Computed values

According to r2SCAN, Sc2GeTe4 (#12) has an electronic contribution to the dielectric constant from r2SCAN of 13.59.
According to B3LYP, Ca7Zn24SnO32 (#1) (spin polarization neglected) has a V/N of 13.5 A^3/atom.
According to r2SCAN, K2ZnSe2 (#72) has an ε_STH − ε_VBM of 0.88 eV and a self-trapping energy of the hole polaron of 0.205 eV.
According to r2SCAN, Zr3Rh (#121) has a crystallographic density Dx of 7.57 g/cm3, an energy above the convex hull of competing phases of 1 meV/atom, an atomisation energy per atom of 6.07 eV/atom and a density of states at the Fermi level of 1.13 per eV per atom. In experiments on Zr3Rh (amorphous), the density is 7.56 g/cm³ (melt-spun metallic glass, nominal composition).
At the r2SCAN level, YNiGa4 (#63) shows a bulk modulus B of 98 GPa.
According to r2SCAN, Sc5Re2C7 (Cmmm) has a formation enthalpy of -0.61 eV/atom.
At the the study of a defect (r2SCAN+rVV10, against HSE06's band edges) level, interstitial Cd in Mg3HgTe4 (P-43m) shows a defect formation energy (DFE) with EF at the center of the band gap, under defect-favoring growth conditions of 1.12 eV and an interstitial formation energy at mid-gap (elemental reference) of 0.41 eV.
At the r2SCAN level, the point defect Si_i in ScSi3 (#63) shows a binding energy of a single interstitial Si atom of 0.12 eV, a volume occupied by a single inserted Si atom of 13.5 Å3 and a total magnetic moment of the cell with one extra Si atom relative to the pristine cell of 0.00 μB.